Computed values

When Al5Co4Mo in P4/mmm (+2.4% biaxial strain in the (001) plane) is calculated with r2SCAN+SOC (remark: doubtful), the E_strain is 13.63 meV/atom.